Si (space group Fd-3m), interstitial H at the perfect screw dislocation, Burgers vector 1/2⟨110⟩, line along ⟨110⟩, core structure: glide set, reconstructed with a double period, one defect per 15.4 Å of line by HSE06 on r2SCAN geometries (remark: the same calculation in r2SCAN missed its lab check) => binding energy to the dislocation (positive if they attract, Fermi level 0.22 eV above the valence band) 0.78 eV, binding energy to the dislocation (positive if they attract, Fermi level 0.95 eV above the valence band) 0.87 eV
W (space group Im-3m), Sb_W at the 71° mixed 1/2⟨111⟩ dislocation, dislocation with b = 1/2⟨111⟩ lying along ⟨111⟩ in the (110) slip plane, defect–image distance 8.2 Å along the line by PBEsol (remark: the same calculation in r2SCAN missed its lab check) => binding energy to the dislocation (positive if they attract) 1.47 eV
SiC (space group P63mc), Si-site V impurity at the basal 30° Shockley partial dislocation with C core, 4H polytype, Burgers vector 1/3⟨1-100⟩, line along ⟨11-20⟩, glide plane (0001), core structure: glide set, with its core atoms paired along the line, one defect per 12.3 Å of line by HSE06 on r2SCAN geometries (remark: the same calculation in r2SCAN missed its lab check in Si) => binding energy to the dislocation (positive if they attract, charge 0) 0.76 eV, binding energy to the dislocation (positive if they attract, charge +1) 0.40 eV, binding energy to the dislocation (positive if they attract, charge -1) 0.42 eV
GaAs (space group F-43m), As-site O in the core of the 90° As-core Shockley partial, Burgers vector 1/6⟨112⟩, line along ⟨110⟩, glide plane (111), core structure: glide set, with the double-period reconstruction, one defect per 16.0 Å of line by HSE06 on r2SCAN geometries (remark: the same calculation in r2SCAN missed its lab check in Si; includes the potential of a charged line, which depends on the cell) => binding energy to the dislocation (positive if they attract, Fermi level at mid-gap, charge -1 at the core and +1 in the bulk) 2.02 eV, binding energy to the dislocation (positive if they attract, charge -1) 2.58 eV